Computed values

iron zinc lead oxide (FeZnPb2O6) in R3, +1.5% [0001] uniaxial strain by r2SCAN -> mean strain normal to the load axis -0.387 %
intermetallic Ti2NbMn3 in P4/mmm, -2.25% [001] uniaxial strain by r2SCAN -> mean strain normal to the load axis 0.551 %
SrCaS2O8 in R-3, +0.8% [0001] uniaxial strain by HSE06 -> mean strain normal to the load axis -0.211 %
BaRu2SiP in I4mm, -1% [001] uniaxial strain by r2SCAN -> mean strain normal to the load axis 0.181 %
La2AsN in P4/mmm, -1.2% [110] uniaxial strain by r2SCAN -> mean strain normal to the load axis 0.219 %
Ru5RhPt2 in P3m1, +1.5% uniaxial strain along [11-20] by r2SCAN -> mean strain normal to the load axis -0.422 %
LiYbCd in P-6m2, -1.5% uniaxial strain along [11-20] by r2SCAN -> mean strain normal to the load axis 0.508 %
TlGaSSe in P63mc, +1.2% [11-20] uniaxial strain by HSE06+D3 -> mean strain normal to the load axis -0.309 %
strontium bismuth selenide (Sr3Bi2Se6) in R-3m, +1.2% [1-100] uniaxial strain by r²SCAN+D3(BJ) -> mean strain normal to the load axis -0.368 %
GeSi3C3Sn in P3m1, -1% [0001] uniaxial strain by r2SCAN -> mean strain normal to the load axis 0.175 %
intermetallic CaLa2Zn6 in P6/mmm, -0.75% [0001] uniaxial strain by r2SCAN -> mean strain normal to the load axis 0.175 %
hafnium zinc gallium nitride (Hf4ZnGaN2) in P-6m2, +1% [11-20] uniaxial strain by r2SCAN -> mean strain normal to the load axis -0.255 %
Mn2Cl2BrI in R3m, -0.5% [0001] uniaxial strain by r²SCAN+rVV10 -> mean strain normal to the load axis 0.055 %
intermetallic Ir3Co4 in R3m, +2% [1-100] uniaxial strain by PBEsol -> mean strain normal to the load axis -0.468 %
vanadium iridium nickel silicide (V2IrNi2Si4) in P3m1, -2% [0001] uniaxial strain by PBEsol -> mean strain normal to the load axis 0.722 %
Pb3SnMgTe5 in R3m, -1% uniaxial strain along [11-20] by r2SCAN -> mean strain normal to the load axis 0.311 %